DFT results

When magnesium scandium sulfide thiospinel is calculated with r²SCAN, the ρ is 2.66 g/cc, the ΔE vs. competing phases is -14 meV per atom and the E_coh per atom is 5.15 eV atom⁻¹.
When AgCuVO4 in Pnma (temperature: 300) is calculated with Boltzmann equation in the hybrid HSE06 (remark: without scattering by spins), the mean phonon thermal conductivity at room temperature from Boltzmann transport with the HSE06 hybrid functional is 1.54 W/(m·K), the lowest principal lattice thermal conductivity (LTC) at room temperature from an HSE06 phonon BTE calculation is 1.29 W/(m·K) and the ratio of κL along the most conductive direction to that along the least conductive at room temperature (Boltzmann transport, HSE06) is 1.31.